Q: What does PET-MAD-S 1.6 (machine-learned potential) give for As substituting for S in PdPt3S4 (P42/m) (1 in 16)?
A: The substitution energy is 0.7 eV.

Task: estimate the DFT-r2SCAN result for Bi2SiO5 (bismuth metasilicate) (Cmc2_1, no. 36) (remark: doubtful).
Answer: electron effective mass m* 0.46 m0

Q: What does DFT-PBEsol give for the (010) surface of YScMn2CSi2 (Cm) (3.7 Å film) (remark: doubtful: this method may have relaxed the cell to another structure than the given one)?
A: The net magnetization is 0.5 μB per atom.

Q: What does DFT-PBEsol give for the (110) surface plane of Sr2HgGe (Fm-3m, no. 225) (10.9 Å slab)?
A: The calculated energy band gap is 0.0 eV.